Simulation summary

wurtzite GaN [P63mc], Be on Ga's site next to a vacancy of N, charge +1, spin 1/2, about C3v symmetry, nucleus: Ga with 4 N at 1.94 to 1.95 Å, 3.22 Å from the atom with the most spin / DD-PBE0 on HSE06 geometries (remark: this charge is never the stable one; rough, as it's sensitive to the k-mesh; the isotropic part lacks core polarization) / ⁶⁹Ga isotropic hyperfine coupling: 25.0 MHz / ⁶⁹Ga anisotropic hyperfine parameter b (A∥ = a + 2b): 0.89 MHz